Computed values

Calculations on Ga7P2Bi4Sb (R3m) with HSE06 (remark: doubtful) yield a theoretical Eg^dir of 0.267 eV.
With r2SCAN+rVV10, we obtain for GeSb4S7 (P-3m1) a theoretical Eg^dir of 0.547 eV.